Simulation summary

| formula | symmetry | method | result |
|---|---|---|---|
| C8H24MnN2Se10Sn4 | I-4 | r2SCAN+rVV10 | tin 5s occupation number per atom 1.2; normalized first moment of the occupied Sn 5s projected density of states about the VBM -8.43 eV; tin 5p occupation number per atom 1.6; normalized first moment of the occupied Sn 5p projected density of states about the VBM -3.49 eV; carbon 2p occupation number per atom 3.1; normalized first moment of the occupied C 2p projected density of states about the VBM -6.69 eV |
| rhombohedral AuIn2S | #166 | r2SCAN meta-GGA | interband ε2 at 3 eV 11; interband ε2 at 5 eV 5.2 |
| tetragonal TiVH4 | #123 | r2SCAN meta-GGA | hyperbolic window width 0.00 eV; mean imaginary part of the interband dielectric function from 800 to 2500 nm 25 |
| orthorhombic Pd4PtIn | #65 | r2SCAN meta-GGA | small-sphere absorption in water over the 400–700 nm range 18 μm²/μm³; small-sphere absorption in water over the 700–1350 nm range 3.6 μm²/μm³ |
| monoclinic Tl4VBr7 | #12 | r2SCAN+U+rVV10 | me* (DOS) 9.6 m_e; conduction-band effective DOS at room temperature 7.5e+20 cm⁻³; energy separation to the next conduction band of the same spin 0.97 eV; hole eff. mass 1.1 m_e; hole DOS effective mass 1.7 m_e; effective valence band density of states (300 K) 5.5e+19 cm⁻³ |
| cubic selenium(II) iodide (SeI2) | #227 | r2SCAN+rVV10 shifted to the HSE06 gap | α_dir(589 nm) 23 per μm; ideal PCE at 0.5 μm absorber thickness (direct transitions only) 4.0 % |
| monoclinic SrGe2F6 | #12 | r2SCAN + SOC | VB spin splitting 0.00 meV; spin-splitting parameter α of the valence band 0.00 eV Å; spin-orbit-induced spin splitting in the conduction band 0.00 meV; k-linear conduction-band spin-splitting coefficient 0.00 eV Å |
| triclinic Bi4Mg(P2O7)4 | #1 | r2SCAN meta-GGA | N_6s(EF) of Bi in states/(eV·Bi atom) 0.37; N_6p(EF) of Bi in states/(eV·Bi atom) 0.031; N_3p(EF) of P in states/(eV·P atom) 0.012; N_2p(EF) of O in states/(eV·O atom) 0.23 |